Simulation summary

CsAuO (space group Cmcm) was studied in HSE06, where its computed bandgap equals 2.71 eV. Within HSE06, Si₂CGe (space group Pmn2₁, orthorhombic) is found to have a computed bandgap of 0.00 eV.